DFT results

1. aluminum nitride (AlN), substitutional Zn on the Al site (Zn_Al), charge 0, spin 1/2, about C3v symmetry, nucleus: Al with 4 N at 1.85 to 1.91 Å, 3.76 Å from the atom with the most spin, mean of 6 alike: PBEsol on HSE06 geometries (remark: the isotropic part lacks core polarization) a_iso(²⁷Al) -2.53 MHz, b(²⁷Al) = (A_∥ − A_iso)/2 0.21 MHz
2. alpha-Al2O3 in R-3c, La-C pair (La_Al–C_O), charge +1, spin 1/2, about C1 symmetry, nucleus: Al with 6 O at 1.83 to 2.03 Å, 2.53 Å from the atom with the most spin: HSE (remark: this charge is never the stable one; the isotropic part lacks core polarization) a_iso(²⁷Al) 17.2 MHz, b(²⁷Al) = (A_∥ − A_iso)/2 1.41 MHz